With PBE+D3(BJ), we obtain for gallium(II) sulfide (GaS) (P-6m2, #187) (+1.5% isotropic strain within the (0001) plane) (remark: doubtful) an average high-frequency dielectric constant of 6.640 and a polarization-averaged long-wavelength refractive index of 2.577. In experiments on unstrained GaS (P63/mmc), the refractive index is 2.715 (at 633 nm). In experiments on unstrained GaS (hexagonal, P63/mmc), the electronic permittivity is 5.3 (along c).

With PW91, we obtain for Al2NP (P3m1, #156) (+2.4% [1-100] uniaxial strain) (remark: doubtful: the k-mesh, or the interpolation on it, may be too coarse; without LO-TO splitting) a highest-frequency Γ mode without LO–TO splitting of 628 cm^-1.

With GGA-PBE, we obtain for Ge2Sb2S5 (P-3m1, #164) (remark: doubtful: it includes the strain energy of another functional's geometry) a formation energy of -0.2 eV per atom.

With r²SCAN, we obtain for AlCdS2Cl (P2/m, #10) (at p = 4.5 GPa) a volume of 21 Å^3/atom.

With DFT-LDA, we obtain for PbZrSrBaO6 (F-43m, #216) (remark: doubtful: it includes the strain energy of another functional's geometry) a formation energy of -2.9 eV per atom.

With r²SCAN, we obtain for Nb2Cs2I3Br3 (Amm2, #38) (+1% equibiaxial strain in (001), other strain components zero) a computed lowest direct band-gap energy E_dir of 1.091 eV.

Calculations on TiHfSi2 (Pmc21, #26) with PET-OMat-S (machine-learned potential) yield a formation energy of -0.8 eV per atom.

With GW (G₀W₀@PBEsol), we obtain for HfZrO4 (Pc) (-1.5% biaxial strain in the (001) plane) a computed band gap of 5.7 eV.

With GGA-PBE, we obtain for AlInSc2N4 (C2/m, #12) (+2.4% [100] uniaxial strain) an elastic strain energy of 6.537 meV per atom and a σ_uniaxial (tensile > 0) of 7.862 GPa.

Calculations on B4N3As (Amm2) (on the lattice of B4N3P) with GFN1-xTB (tight binding) yield a density of states within about 0.4 eV of the Fermi energy of 0.106 states/eV per atom.

Calculations on Os2FeSn (Fm-3m) with PET-OMat-S (machine-learned potential) yield a polycrystalline shear modulus in the Voigt-Reuss-Hill approximation of 77.04 GPa, an E_Hill of 207.2 GPa, a stiffness matrix element C11 of 302.0 GPa, a stiffness matrix element C12 of 182.3 GPa, a stiffness matrix element C44 of 91.20 GPa and a ν (Hill average) of 0.345.

Calculations on GaBPAs (R3m) with r²SCAN yield a lattice constant a of 3.604 Å, a c of 18.10 Å, a calculated density of 4.563 g/cm³ and a ⟨d_NN⟩ of 2.157 Å.